Calculations on monoclinic CdMnS2 (#8) (biaxially strained by -0.5% in the (100) plane) with HSE06 yield a net magnetic moment of 0.00 μB per atom. With PBEsol+SOC, we obtain for tetragonal MnPtCu2 (#123) a net magnetic moment of 1.13 μB per atom. With r2SCAN, we obtain for orthorhombic Hf2TiVO8 (#25) (at p = 4.5 GPa) a net magnetic moment of 0.08 μB per atom. Calculations on cubic MoF3 (#221) with r2SCAN+SOC yield a net magnetic moment of 0.75 μB per atom.